First-principles data

| compound | symmetry | system | experiment | theory | result |
|---|---|---|---|---|---|
| CsRuHgAs | Pmmn | - | - | DFT-r2SCAN | density 7.06 g/cm³; energy above competing phases 18 meV/atom; cohesive energy 2.98 eV/atom; states at Fermi level 0.66 per eV per atom |
| YScAu₂Ge₂ | #156 | - | - | DFT-r2SCAN | density 9.42 g/cm³; energy above competing phases 3 meV/atom; cohesive energy 4.64 eV/atom; states at Fermi level 0.14 per eV per atom |
| dilithium sulfide (Li₂S) | #62 | - | Li2S (Fm-3m): density 1.66 g/cm³ (given as specific gravity), cohesive energy 3.59 eV per atom (heats of formation) | DFT-r2SCAN | density 1.77 g/cm³; energy above competing phases 60 meV/atom; cohesive energy 3.49 eV/atom |
| Sn₂Sb₂Te₃Se₂ | #164 | - | - | r2SCAN+rVV10 | density 6.29 g/cm³; cohesive energy 3.05 eV/atom |
| tin hexaselenohypodiphosphate (Sn₂P₂Se₆) | #7 | - | Sn2P2Se6 (phase not stated): density 5.11 g/cm³ (monoclinic) | r2SCAN+rVV10 | density 4.90 g/cm³; energy above competing phases 9 meV/atom; cohesive energy 3.32 eV/atom |
| LiAuAl₂Te₄ | #82 | - | - | DFT-r2SCAN | density 5.33 g/cm³; energy above competing phases 23 meV/atom; cohesive energy 3.26 eV/atom |
| LaPd2Sb2 | P4/nmm | - | - | DFT-r2SCAN | density 8.61 g/cm³; energy above competing phases -16 meV/atom; cohesive energy 4.40 eV/atom; states at Fermi level 0.35 per eV per atom |
| MnScCrSe4 | P2/m | - | - | DFT-r2SCAN | density 5.19 g/cm³; energy above competing phases 106 meV/atom; cohesive energy 4.16 eV/atom; states at Fermi level 0.14 per eV per atom |
| B2 LuHg | - | - | - | DFT-r2SCAN | density 13.17 g/cm³; energy above competing phases -93 meV/atom; cohesive energy 2.91 eV/atom; states at Fermi level 0.52 per eV per atom |
| olivine-type calcium thiosilicate | - | - | - | DFT-PBEsol | density 2.33 g/cm³ |
| Sr2LaSbO6 | P21/c | - | Sr2LaSbO6 (cubic, Fm-3m): density 5.91 g/cm³ | DFT-r2SCAN | density 5.85 g/cm³; energy above competing phases -5 meV/atom; cohesive energy 5.56 eV/atom |
| CaPt₃P | #129 | - | - | r2SCAN+rVV10 | density 12.53 g/cm³; energy above competing phases -55 meV/atom; cohesive energy 5.77 eV/atom; states at Fermi level 0.46 per eV per atom |
| Li₂PtAu | #44 | - | - | DFT-r2SCAN | density 11.62 g/cm³; energy above competing phases 88 meV/atom; states at Fermi level 0.22 per eV per atom |
| InSb2Te | R-3m | - | - | DFT-PBE | density 6.69 g/cm³; energy above competing phases 222 meV/atom; cohesive energy 2.48 eV/atom; states at Fermi level 0.59 per eV per atom |
| IBr3Cl2 | C2/c | no spin | - | rev-vdW-DF2 | density 3.28 g/cm³ |
| yttrium platinum borocarbide (YPt₂B₂C) | #139 | - | - | DFT-r2SCAN | density 11.02 g/cm³; energy above competing phases 72 meV/atom; states at Fermi level 0.37 per eV per atom |
| Rb₄(TeO₃)Te | #156 | - | - | DFT-r2SCAN | density 4.07 g/cm³; energy above competing phases -10 meV/atom; cohesive energy 3.27 eV/atom |
| Cd₅O₄(OH)₂ | #164 | - | - | r2SCAN+D4 | density 7.14 g/cm³; energy above competing phases 19 meV/atom |
| NaTlCO3 | C2/m | - | - | r2SCAN+rVV10 | density 5.81 g/cm³; energy above competing phases 16 meV/atom; cohesive energy 4.85 eV/atom |
| NaCd4P3 | R-3m | - | - | rev-vdW-DF2 | density 5.18 g/cm³; energy above competing phases 11 meV/atom |
| Hf8TiSi7O32 | I-42m | - | - | r2SCAN+rVV10 | density 6.95 g/cm³; energy above competing phases 19 meV/atom; cohesive energy 7.32 eV/atom |
| CdIn3Sb4 | P-43m | - | - | DFT-PBEsol | density 5.74 g/cm³; states at Fermi level 0.38 per eV per atom |
| GeI2 | Pnma | - | - | r2SCAN+D4 | density 4.75 g/cm³; energy above competing phases 39 meV/atom |
| SrPdAs | #194 | - | - | DFT-r2SCAN | density 6.28 g/cm³; energy above competing phases -47 meV/atom; cohesive energy 4.00 eV/atom; states at Fermi level 0.61 per eV per atom |
| InGe₄SeBr₂ | #164 | - | - | r2SCAN+rVV10 | density 4.98 g/cm³; energy above competing phases 74 meV/atom; cohesive energy 3.44 eV/atom |
| LaNiF6 | P-1 | - | - | r2SCAN+U | density 5.55 g/cm³; energy above competing phases 31 meV/atom |
| hexagonal lithium cadmium borate | - | - | density 4.5 g/cm³ (hexagonal, single crystal) | DFT-r2SCAN | density 4.56 g/cm³; energy above competing phases -19 meV/atom; cohesive energy 5.04 eV/atom |
| TaTc₆Ga | #187 | - | - | DFT-r2SCAN | density 11.84 g/cm³; cohesive energy 6.01 eV/atom; states at Fermi level 1.072 per eV per atom |
| SrCuGa | #187 | - | - | DFT-r2SCAN | density 5.16 g/cm³; energy above competing phases 60 meV/atom; cohesive energy 3.14 eV/atom; states at Fermi level 0.60 per eV per atom |
| TmAg₂SbS₄ | #5 | - | - | r2SCAN+rVV10 | density 6.07 g/cm³; energy above competing phases 37 meV/atom |
| Nb2O5 | P1 | - | Nb2O5 (phase not stated): density 4.55 g/cm³, cohesive energy 6.79 eV per atom | DFT-r2SCAN | density 4.29 g/cm³; energy above competing phases 39 meV/atom; cohesive energy 6.72 eV/atom |
| HfGaAlSi | #119 | - | - | DFT-r2SCAN | density 7.78 g/cm³; cohesive energy 4.73 eV/atom; states at Fermi level 0.391 per eV per atom |